Computed values

| Crystal | System | Method | Remark | Result |
|---|---|---|---|---|
| α-cristobalite SiO2(101) surface with 4.9 single silanol groups/nm² | reaction O-SiHCl2* + H → O-SiHCl* + HCl (ligand's removal by a hydrogen atom; following O-H* + SiHCl3 → O-SiHCl2* + HCl; the grafted Si is bonded to one O of the surface), 1.63 nm² cell | r2SCAN+rVV10 | - | vacuum-referenced highest occupied level of the reacted slab once any volatile product has desorbed -5.74 eV; lowest unoccupied eigenvalue of the final-state slab (E_vac = 0, any gas-phase product removed) -3.24 eV; change in slab dipole per cell along the outward normal from before to after the step, once any volatile product has left -0.06 e Å |
| clean (0001)-oriented α-Al2O3 slab | 1.37 nm² cell | HSE06//r2SCAN+rVV10 | - | highest occupied energy level of the slab with respect to vacuum -7.37 eV; E_CBM − E_vac of the slab -1.19 eV |
| F-substituted m-ZrO2(-111), initially bare, with 0.8 O per nm² removed and 2 F added for each | 1.33 nm² cell | HSE06//r2SCAN+rVV10 | - | highest occupied energy level of the slab with respect to vacuum -7.62 eV; E_CBM − E_vac of the slab -2.42 eV |
| Si(111), with one F on each top Si atom | etch step (*Si)3SiF + NH3(g) → (*Si)3Si(NH2) + HF(g) (NH3 replacing F), 1.15 nm² cell | r2SCAN+rVV10 | its k-points omit Γ, so the gap may be too wide | slab valence band maximum (VBM) including surface states, relative to vacuum, before reaction -6.83 eV; vacuum-referenced lowest unoccupied eigenvalue of the slab prior to the step -5.53 eV; vacuum-referenced energy of the slab's highest occupied state after reaction and desorption of any volatile product -6.27 eV; lowest unoccupied orbital energy ε_LUMO of the slab relative to E_vac (post-step, any volatile product removed) -4.96 eV |
| amorphous Si2N2O with 1.7 NH2, 3.4 OH and 3.4 NH per nm² | reaction NH2* + aniline → NHPh* + NH3 (surface group's replacement), 1.18 nm² cell | r2SCAN+rVV10 | one patch of a glass that a learned potential made | highest occupied orbital energy E_HOMO of the unreacted slab (vacuum level at zero) -5.58 eV; lowest unoccupied eigenvalue of the slab prior to the step (E_vac = 0) -1.15 eV |
| hydroxylated (0001) surface of wurtzite ZnO with 5.6 nm⁻² bridging OH, after F-for-OH exchange of 5.5 nm⁻² | 1.08 nm² cell | HSE06//r2SCAN+rVV10 | the polar slab has an unscreened field | highest occupied energy level of the slab with respect to vacuum -7.64 eV; E_CBM − E_vac of the slab -4.71 eV |
| amorphous Si3N4 surface with 4.3 NH2 nm⁻² and 4.3 NH nm⁻² | full inhibitor layer of CF3COOH (bound by CF3COOH + NH2* → C2O2F3* + NH3), 1.16 nm² cell, 3.4 molecules per nm² | r2SCAN+rVV10 | one patch of a glass that a learned potential made; the slab has a lower form | vacuum-aligned highest occupied level of the slab -6.63 eV; conduction-band edge of the slab with respect to the vacuum level -2.94 eV |
| amorphous HfO2 with 6.7 OH per nm² | inhibitor layer of hexafluoroacetylacetone (enol) (bound by Hhfac + OH* → C5HO2F6* + H2O), 1.19 nm² cell, 0.8 molecules per nm² | r2SCAN+rVV10 | one patch of a glass that a learned potential made | vacuum-aligned highest occupied level of the slab -5.81 eV; conduction-band edge of the slab with respect to the vacuum level -3.37 eV |
| fluorinated cubic bixbyite In2O3(111) (initial bridging F density 3.4 nm⁻²) at an adsorbed HF coverage of 0.6 nm⁻² | 1.78 nm² cell | HSE06//r2SCAN+rVV10 | - | highest occupied energy level of the slab with respect to vacuum -7.78 eV; E_CBM − E_vac of the slab -5.07 eV |
| partially I-substituted Ge(111):H (one H per top Ge atom, 7.2 H nm⁻² exchanged for I) | 1.25 nm² cell | HSE06//r2SCAN+rVV10 | r2SCAN+rVV10 missed its lab check on level shifts | highest occupied energy level of the slab with respect to vacuum -5.18 eV; E_CBM − E_vac of the slab -4.32 eV |
| NiF2(110) | 1.20 nm² cell | r2SCAN+rVV10 | - | highest occupied energy level of the slab with respect to vacuum -7.09 eV; E_CBM − E_vac of the slab -5.41 eV |
| OH-terminated 4H-SiC(0001) (one OH per surface Si atom) | 0.98 nm² cell | r2SCAN+rVV10 | on the hexagonally stacked one of this polytype's two terraces | vacuum-aligned highest occupied level of the slab -5.78 eV; conduction-band edge of the slab with respect to the vacuum level -3.00 eV |
| bare (110) surface of GaAs | etch step HBr(g) → Br (on 1 Ga) + H (on 1 As) (HBr splitting its H-Br bond, starting over Ga and As), 1.35 nm² cell | r2SCAN+rVV10 | its k-points omit Γ, so the gap may be too wide | slab valence band maximum (VBM) including surface states, relative to vacuum, before reaction -5.55 eV; vacuum-referenced lowest unoccupied eigenvalue of the slab prior to the step -3.86 eV |
| α-AlF3(01-12) at its sixfold-coordinated site | 1.92 nm² cell | HSE06-D3(BJ)//r2SCAN+rVV10 | - | highest occupied energy level of the slab with respect to vacuum -11.37 eV; E_CBM − E_vac of the slab -3.17 eV |
| clean InP(110) | reaction Al (adatom) + In (top layer) → Al (top layer) + In (adatom) (incorporation of an adatom), 1.47 nm² cell | r2SCAN+rVV10 | its k-points omit Γ, so the gap may be too wide | highest occupied level of the slab (with Al as an adatom, relative to vacuum) -4.66 eV; lowest unoccupied level of the slab (with Al as an adatom, relative to vacuum) -3.91 eV; highest occupied level of the slab (with Al in the top layer, and the In atom that it displaced as an adatom nearby, relative to vacuum) -4.38 eV; lowest unoccupied level of the slab (with Al in the top layer, and the In atom that it displaced as an adatom nearby, relative to vacuum) -3.67 eV |
| OH-terminated amorphous InGaZnO4 (6.9 OH nm⁻²) | reaction O-GaCl2* + H2O → O-GaCl(OH)* + HCl (co-reactant's ligand exchange; following O-H* + GaCl3 → O-GaCl2* + HCl; the grafted Ga is bonded to one O and one OH of the surface), 1.16 nm² cell | r2SCAN+rVV10 | one patch of a glass that a learned potential made | highest occupied orbital energy E_HOMO of the unreacted slab (vacuum level at zero) -7.42 eV; lowest unoccupied eigenvalue of the slab prior to the step (E_vac = 0) -5.24 eV; transition-state shift in the cell's outward dipole with respect to the surface before the reaction step 0.35 e Å |
| Cu native-oxide surrogate, Cu2O(100) with 5.6 bridging OH per square nanometer | inhibitor layer of ethanol (bound by EtOH + OH* → C2H5O* + H2O), 1.43 nm² cell, 0.7 molecules per nm² | r2SCAN+rVV10 | - | vacuum-aligned highest occupied level of the slab -4.05 eV; conduction-band edge of the slab with respect to the vacuum level -2.90 eV |